Al2Ge2O7 (space group C2/c) was studied in r²SCAN, where its fraction of the positive contribution to thermal expansion canceled by modes with negative Grüneisen parameters at 300 K (r2SCAN) equals 20 % and its fully quasi-harmonic mean linear thermal expansivity at T = 300 K computed with r2SCAN equals 2.5 ppm/°C. Within r²SCAN, spinel Cu2GeO4 (space group I41/amd) is found to have a fraction of the positive contribution to thermal expansion canceled by modes with negative Grüneisen parameters at 300 K (r2SCAN) of 1 %, a fully quasi-harmonic mean linear thermal expansivity at T = 300 K computed with r2SCAN of 9.8 ppm/°C and a mean linear CTE mismatch with 11 × 10⁻⁶/K (300–1000 K, r2SCAN) of 1.59 ppm/°C. Within r²SCAN, SrNb2O4 (space group Pbcm) is found to have a fraction of the positive contribution to thermal expansion canceled by modes with negative Grüneisen parameters at 300 K (r2SCAN) of 0.00 %, a fully quasi-harmonic mean linear thermal expansivity at T = 300 K computed with r2SCAN of 6.3 ppm/°C and a r2SCAN thermal pressure coefficient between 300 and 1000 K of 3.42 MPa/K. Within r²SCAN, Lu2RuCu3Si4 (space group P-4m2) is found to have a fraction of the positive contribution to thermal expansion canceled by modes with negative Grüneisen parameters at 300 K (r2SCAN) of 0.00 %, a fully quasi-harmonic mean linear thermal expansivity at T = 300 K computed with r2SCAN of 11.4 ppm/°C and a r2SCAN thermal pressure coefficient between 300 and 1000 K of 4.77 MPa/K. TbNi6Ge4 (space group P-6m2) was studied in r²SCAN, where its fraction of the positive contribution to thermal expansion canceled by modes with negative Grüneisen parameters at 300 K (r2SCAN) equals 0.00 %, its fully quasi-harmonic mean linear thermal expansivity at T = 300 K computed with r2SCAN equals 12.5 ppm/°C and its thermal mismatch stress per kelvin on silicon (r2SCAN thermal expansion) equals 2.21 MPa/K. Within r²SCAN, Mg2ZnSeS2 (space group Cmc21) is found to have a fraction of the positive contribution to thermal expansion canceled by modes with negative Grüneisen parameters at 300 K (r2SCAN) of 25 %, a fully quasi-harmonic mean linear thermal expansivity at T = 300 K computed with r2SCAN of 6.3 ppm/°C and a r2SCAN-calculated strength of the thermoelastic relaxation at 300 K of 3.73 parts per thousand. L12 YAl3 was studied in r²SCAN, where its fraction of the positive contribution to thermal expansion canceled by modes with negative Grüneisen parameters at 300 K (r2SCAN) equals 0.00 % and its fully quasi-harmonic mean linear thermal expansivity at T = 300 K computed with r2SCAN equals 14.8 ppm/°C. Within r²SCAN, 3C-SiC is found to have a fraction of the positive contribution to thermal expansion canceled by modes with negative Grüneisen parameters at 300 K (r2SCAN) of 0.00 % and a fully quasi-harmonic mean linear thermal expansivity at T = 300 K computed with r2SCAN of 2.5 ppm/°C. When SiC (F-43m) is measured, the linear thermal expansion coefficient is 4.5 10⁻⁶/K (β, 293 to 1273 K, whisker).